A substitutional copper impurity at the manganese site in SnMnCs2Te4 (space group P-1, No. 2) (1 in 4) was studied in DFT-r2SCAN, where its cell spin magnetic moment equals 16 μ_B and its maximum atom-resolved spin moment equals 4.506 μ_B.

A substitutional iron impurity at the ruthenium site in Al5RuMo2 (space group P4/mmm, No. 123) (1 in 4) was studied in DFT-PBEsol (remark: doubtful), where its cell spin magnetic moment equals 1.416 μ_B.

Neutral interstitial oxygen in Cr2MnSe4 (space group Fd-3m, No. 227) (28-atom cell) was studied in MS0, where its cell spin magnetic moment equals 44 μ_B and its maximum atom-resolved spin moment equals 4.389 μ_B.

Within DFT-r2SCAN, Ti substituting for Ga in zinc-blende GaAs (space group F-43m) (1 in 16) is found to have a cell spin magnetic moment of 1.001 μ_B and a maximum atom-resolved spin moment of 0.822 μ_B.

As substituting for O (site 1 of 3) in Ca2Al2O5 (space group Ima2) (10% As) was studied in TASK, where its cell spin magnetic moment equals 1 μ_B and its maximum atom-resolved spin moment equals 0.359 μ_B.

Pd substituting for Cu in delafossite CuAlO2 (space group R-3m) (1 in 16) was studied in PBEsol+SOC, where its cell spin magnetic moment equals 0.989 μ_B, its maximum atom-resolved spin moment equals 0.340 μ_B and its maximum absolute local orbital moment equals 0.008 μ_B.

Within r²SCAN+rVV10, a substitutional palladium impurity at the gallium site in α-silver gallate (space group R-3m, No. 166) (1 in 7) is found to have a cell spin magnetic moment of 0.935 μ_B and a maximum atom-resolved spin moment of 0.573 μ_B.

Within DFT-PBEsol, a substitutional manganese impurity at the iron site in sodium ferrite (NaFeO2) (space group Pc, No. 7) (1 in 8) (remark: doubtful: it relaxed to a cell whose proportions differ from the given one's by over 8%) is found to have a cell spin magnetic moment of 1 μ_B and a maximum atom-resolved spin moment of 3.296 μ_B.

A neutral Mn vacancy (site 1 of 2) in SrMnBi2 (space group C2) (32-atom cell) was studied in vdW-DF2 (remark: doubtful: the moment doesn't fit the electron count, so bands are partly filled on this k-mesh), where its cell spin magnetic moment equals 3.254 μ_B and its maximum atom-resolved spin moment equals 3.508 μ_B.

Within vdW-DF, a substitutional sulfur impurity at the oxygen site (next to 2 Ni) in Ni2Y2O7 (space group Fd-3m, No. 227) (1 in 28) (remark: doubtful: the moment doesn't fit the electron count, so bands are partly filled on this k-mesh) is found to have a cell spin magnetic moment of 3.875 μ_B and a maximum atom-resolved spin moment of 0.734 μ_B.

Neutral interstitial hydrogen in HfGaCr3Se8 (space group R3m, No. 160) (26-atom cell) was studied in DFT-r2SCAN (remark: doubtful: the moment doesn't fit the electron count, so bands are partly filled on this k-mesh), where its cell spin magnetic moment equals 18.46 μ_B and its maximum atom-resolved spin moment equals 3.131 μ_B.

Within DFT-r2SCAN, Pd substituting for Li in RbLiMoO4 (space group Cc) (1 in 4) is found to have a cell spin magnetic moment of 1 μ_B and a maximum atom-resolved spin moment of 0.641 μ_B.

Within r²SCAN+rVV10, a neutral missing chlorine atom (site 2 of 3) in molybdenum trichloride oxide (MoOCl3) (space group P21/c, No. 14) (40-atom cell) is found to have a cell spin magnetic moment of 7 μ_B and a maximum atom-resolved spin moment of 0.577 μ_B.

A substitutional rhenium impurity at the tungsten site in tungstic oxide (WO3) (space group P-421m, No. 113) (1 in 8) was studied in DFT-r2SCAN (remark: doubtful), where its cell spin magnetic moment equals 0.333 μ_B and its maximum atom-resolved spin moment equals 0.060 μ_B.

Au substituting for Sn in α-PbO2-type SnO2 (space group Pbcn) (12.5% Au) was studied in DFT-r2SCAN, where its cell spin magnetic moment equals 1 μ_B and its maximum atom-resolved spin moment equals 0.400 μ_B.

A substitutional sodium impurity at the calcium site (site 2 of 2) in BiCaO3 (space group R3, No. 146) (25% Na) was studied in r²SCAN+D3(BJ), where its cell spin magnetic moment equals 0.998 μ_B and its maximum atom-resolved spin moment equals 0.170 μ_B.

Within DD-RSH-CAM, a substitutional phosphorus impurity at the sulfur site in GaInSSe (space group C2/m, No. 12) (1 in 6) (remark: doubtful) is found to have a cell spin magnetic moment of 0.500 μ_B and a maximum atom-resolved spin moment of 0.164 μ_B.

Cd substituting for Ga in AgGaP2Se6 (space group P-31c) (1 in 4) was studied in r²SCAN+rVV10, where its cell spin magnetic moment equals 1 μ_B and its maximum atom-resolved spin moment equals 0.141 μ_B.

Within DFT-r2SCAN, Ag substituting for Sr in Sr2SnO4 (space group Cmce) (1 in 8) is found to have a cell spin magnetic moment of 1 μ_B and a maximum atom-resolved spin moment of 0.344 μ_B.

A substitutional chlorine impurity at the tellurium site (site 1 of 3) in Cd5MgTe6 (space group P-4m2, No. 115) (1 in 12) was studied in DD-r²SCANH (remark: doubtful), where its cell spin magnetic moment equals 0.000 μ_B and its maximum atom-resolved spin moment equals 0.000 μ_B.

A substitutional sodium impurity at the bismuth site in Bi2SrO6 (space group P-31m, No. 162) (1 in 6) was studied in TASK, where its cell spin magnetic moment equals 4 μ_B and its maximum atom-resolved spin moment equals 0.561 μ_B.

Within DFT-PBEsol, a substitutional magnesium impurity at the cadmium site (site 3 of 6) in Cd6S2Se3Te (space group P3m1, No. 156) (1 in 24) is found to have a cell spin magnetic moment of 0.089 μ_B and a maximum atom-resolved spin moment of 0.014 μ_B.

Within DFT-r2SCAN, a substitutional iron impurity at the germanium site in phenacite-type trigermanium tetranitride (1 in 18) is found to have a cell spin magnetic moment of 4 μ_B and a maximum atom-resolved spin moment of 3.070 μ_B.

A substitutional iron impurity at the nickel site in dinickel orthosilicate (Ni2SiO4) (space group Fd-3m, No. 227) (1 in 8) was studied in r²SCAN+rVV10, where its cell spin magnetic moment equals 18 μ_B and its maximum atom-resolved spin moment equals 3.427 μ_B.

A neutral missing indium atom (site 1 of 2) in In2BaTe4 (space group P4/nbm, No. 125) (28-atom cell) was studied in r²SCAN+D4, where its cell spin magnetic moment equals 1 μ_B and its maximum atom-resolved spin moment equals 0.204 μ_B.

A substitutional antimony impurity at the tin site in SnFe2ScO6 (space group R3, No. 146) (1 in 4) was studied in DFT-HSE06 (remark: doubtful: the cells may be in different spin or electronic states, so their differences needn't come from the stated change), where its cell spin magnetic moment equals 3 μ_B.

Pd substituting for Rh in AgRhF4 (space group Cmmm) (12.5% Pd) was studied in r²SCAN+rVV10, where its cell spin magnetic moment equals 1 μ_B and its maximum atom-resolved spin moment equals 0.813 μ_B.

Ga substituting for Te in SnTeS4 (space group Pmn21) (1 in 4) was studied in SCAN+rVV10 (remark: doubtful: the cell isn't fully relaxed), where its cell spin magnetic moment equals 0.532 μ_B and its maximum atom-resolved spin moment equals 0.048 μ_B.

Within HLE17, a substitutional manganese impurity at the scandium site in thortveitite (scandium pyrosilicate) (space group C2/m, No. 12) (1 in 6) is found to have a cell spin magnetic moment of 3.999 μ_B and a maximum atom-resolved spin moment of 3.941 μ_B.

A substitutional indium impurity at the vanadium site in VMoSe4 (space group P-3m1, No. 164) (1 in 6) was studied in HSE06+D3(BJ), where its cell spin magnetic moment equals 5.833 μ_B and its maximum atom-resolved spin moment equals 1.350 μ_B.

Within DFT-PBEsol, Te substituting for S in RbCrS2O8 (space group P-3) (1 in 6) is found to have a cell spin magnetic moment of 9 μ_B and a maximum atom-resolved spin moment of 2.437 μ_B.

A substitutional gallium impurity at the vanadium site in trirutile VTa2O6 (1 in 4) was studied in DFT-PBEsol (remark: not the ground state; doubtful: the moment doesn't fit the electron count, so bands are partly filled on this k-mesh), where its cell spin magnetic moment equals 8.74 μ_B and its maximum atom-resolved spin moment equals 1.861 μ_B.